Calculated properties

[HSE06 ΔSCF on r2SCAN+rVV10 geometries] amorphous HfO2 with 6.7 F per nm², surface Hf atom (bonded to 6 O, and to F of the adsorbate; 3.7 Å below the adsorbate-free surface's top heavy atom) beside intact adsorbed SiF4, coverage 0.84 per nm² (remark: its lab check passed, but had no case like this; one small patch, and a learned potential made the glass; the surface is metastable, as it has a lower form; its calibration, in a metal, may not carry over; a bond of the surface opens; less sure for a transition metal in a compound): BE(Hf 4f7/2) relative to E_vac of the surface prior to adsorption (single-line experimental calibration) = 22.29 eV